Computed values

With r²SCAN+D3(BJ), we obtain for monoclinic Al4PSbAs2 (Cm, no. 8) a volume of 23.5 Å³/atom.
With SevenNet-l3i5 (machine-learned potential), we obtain for Ge2SiC (P3m1) (remark: doubtful: it relaxed to a cell whose proportions differ from the given one's by over 8%) a volume of 16.4 Å³/atom.
With GGA-PBEsol, we obtain for monoclinic Ga3Al3AsP5 (Cm, no. 8) a volume of 20.7 Å³/atom.
With GGA-PBEsol, we obtain for monoclinic Fe6CoNiB8 (Pm, no. 6) a volume of 7.7 Å³/atom.
With SevenNet-l3i5 (machine-learned potential), we obtain for orthorhombic HfTiV2O8 (Immm, no. 71) a volume of 11.0 Å³/atom.
With GGA-PBE, we obtain for cubic ordered CdSe0.25S0.75 (P-43m, no. 215) a volume of 27.1 Å³/atom.
Calculations on monoclinic Ga2AlN3 (Cm, no. 8) with r²SCAN+D3(BJ) yield a volume of 11.0 Å³/atom.
With PET-OMAD-S (machine-learned potential), we obtain for monoclinic ordered Ga0.5Al0.5N (Cm, no. 8) a volume of 10.9 Å³/atom.
Calculations on monoclinic Cd2HgZn2Se4S (Cm, no. 8) with PET-OMAD-S (machine-learned potential) yield a volume of 25.0 Å³/atom.
Calculations on rhombohedral ordered Hg0.4Zn0.6S (R3m, no. 160) with Stillinger-Weber (force field) yield a volume of 21.8 Å³/atom.
Calculations on tetragonal Pd4Se (P-421c, no. 114) with r2SCAN meta-GGA yield a volume of 15.9 Å³/atom.
Calculations on orthorhombic CaZrTe3 (Pnma, no. 62) with GGA-PBE yield a volume of 31.4 Å³/atom.